Simulation summary

| formula | symmetry | case | measured | functional | remark | result |
|---|---|---|---|---|---|---|
| GeSi4C5 | No. 119 | under biaxial strain of +2.4% in the (001) plane, other dimensions fixed | - | LDA | doubtful | hole effective mass (harmonic mean over directions) 0.561 m₀ |
| antimony sulfobromide | No. 62 | biaxially strained by -1% in the (010) plane | - | PBE+D3(BJ) | - | hole effective mass (harmonic mean over directions) 0.658 m₀; elastic strain energy 0.778 meV atom⁻¹; average of the two in-plane principal stresses (tension taken as positive) -0.437 GPa |
| magnesium zinc selenide Mg3ZnSe4 | No. 156 | - | - | LDA | - | hole effective mass (harmonic mean over directions) 0.413 m₀; G_Hill 17.66 GPa; E_VRH 47.88 GPa; elastic stiffness c11 80.43 GPa; elastic stiffness c12 45.08 GPa |
| lead metastannate | No. 99 | - | - | LDA | doubtful | hole effective mass (harmonic mean over directions) 1.624 m₀ |
| CuZnSn4O10 | Amm2 | - | - | revTPSS | - | hole effective mass (harmonic mean over directions) 3.497 m₀; maximum site-projected spin moment 0.641 μB |
| strontium hafnium titanium oxide Sr3HfTiO7 | No. 107 | biaxially strained by +1% in the (110) plane | - | PBEsol | - | hole effective mass (harmonic mean over directions) 1.409 m₀; elastic strain energy 2.163 meV atom⁻¹; average of the two in-plane principal stresses (tension taken as positive) 2.710 GPa |
| wurtzite gallium phosphide | No. 186 | - | GaP (phase not stated): hole mass 0.6 m_e (4 K) | PBEsol | - | hole effective mass (harmonic mean over directions) 0.234 m₀ |
| Pb2HfTiO6 | Pmm2 | - | - | PBE | doubtful | hole effective mass (harmonic mean over directions) 0.512 m₀ |
| barium calcium titanium oxide BaCaTi2O6 | No. 107 | at the lattice parameters of BaSrTi2O6 | - | PBE | doubtful | hole effective mass (harmonic mean over directions) 1.328 m₀ |
| yttrium orthoaluminate | No. 160 | - | - | PBEsol | - | hole effective mass (harmonic mean over directions) 3.485 m₀ |
| lead zirconium tin oxide Pb2ZrSnO6 | No. 25 | biaxially strained by -1% in the (001) plane | - | PBE | - | hole effective mass (harmonic mean over directions) 0.642 m₀; elastic strain energy 1.997 meV atom⁻¹; average of the two in-plane principal stresses (tension taken as positive) -2.062 GPa |
| TlAg2PS4 | No. 121 | - | - | LAK | - | hole effective mass (harmonic mean over directions) 0.529 m₀ |